(H₃O)MgF₃ (space group No. 146) by PBEsol => piezoelectric coefficient e_33 along the direction of its maximum 0.23 C/m2, d_33,max 2.5 pC/N, highest longitudinal piezoelectric g constant 32.9 mV m/N, max. piezoelectric shear coefficient d_shear 6.6 pC/N, hydrostatic piezoelectric coefficient d_h 1.7 pC/N, maximum electromechanical coupling coefficient k_t² 0.7 %
RbCaIrH₆ (space group No. 160) by r²SCAN => cell volume per atom 15 Å^3/atom
ZrNb2 (space group Fd-3m) by r²SCAN => formation enthalpy 0.1 eV per atom
LiRaLaCl6 (space group P3) by r²SCAN+rVV10 => formation enthalpy -2.7 eV per atom
SmBiO₂S (space group No. 156) by r²SCAN => maximum eigenvalue of the hole effective-mass tensor 1.76 m₀, hole DOS mass 1.12 m₀, separation ΔE between the top valence band and the next lower band at the hole band edge 0.50 eV, closest approach in energy of the top valence band to the next lower band around the VBM 0.39 eV
ordered Sr₂AsBr₀.₅Cl₀.₅ (space group No. 10) by r²SCAN+rVV10 => maximum Brillouin figure of merit n⁷p²/(ρv) 785.2 10⁻⁹ m² s/kg, dn_avg/dP 26.68 10⁻³ per GPa, max. stress optical coefficient (SOC) 13.14 per TPa, maximum acousto-optical figure of merit n⁶p²/(ρv³) for longitudinal sound waves 45.7 10⁻¹⁵ s³/kg
NaTlSe₂ (space group No. 122), temperature: 300 by Boltzmann equation in PET-MAD, on a structure that the potential relaxed and DFT didn't => direction-averaged lattice thermal conductivity at 300 K from the phonon BTE with a machine-learning interatomic potential 0.60 W/mK, largest eigenvalue of the κ_l tensor at 300 K (MLIP + BTE) 0.64 W/mK, lattice thermal conductivity along the least conductive direction at 300 K (BTE, machine-learned potential) 0.52 W/mK, max-to-min anisotropy ratio of the phonon thermal conductivity at 300 K from BTE calculations with a machine-learned force field 1.22, average isotopically pure lattice thermal conductivity at 300 K (BTE, machine-learning potential) 0.60 W/mK, average phonon linewidth-to-frequency ratio at 300 K from the Boltzmann transport equation with a machine-learned interatomic potential 7.0 %
PdIn₂ (space group No. 225) by r²SCAN, for the best-conducting or the mean polarisation => energy ħω_pl of the lowest plasma resonance (highest-conductivity or mean polarisation) 11.90 eV
MgMoTeO6 (space group P21212) by r²SCAN+rVV10 => net spin moment 0.0 μ_B/atom
Sr₃Ge₂C₆H₃ (space group No. 160) by r²SCAN => resistivity ρ at 300 K 16 μΩ·cm
Hf₃N₂S (space group No. 194) by r²SCAN+rVV10 => formation enthalpy -1.8 eV per atom
TiPd₃In₂ (space group No. 164) by r²SCAN => cell volume per atom 17 Å^3/atom
Sr₂Cu₃O₅ (space group No. 65) by rev-vdW-DF2 => net spin moment 0.0 μ_B/atom
anti-Ruddlesden-Popper Ca4Sb2O (space group I4/mmm) by G0W0 with spin-orbit coupling => computed band gap 2.0 eV
barium pyroarsenate (space group No. 5) by r²SCAN => density 4.41 g/cc, energy above the lowest-energy combination of other phases 77 meV per atom, cohesive energy (E_coh) 4.90 eV per atom
yttrium orthoborate (space group No. 167) by r²SCAN => density 4.13 g/cc, energy above the lowest-energy combination of other phases 32 meV per atom, cohesive energy (E_coh) 7.11 eV per atom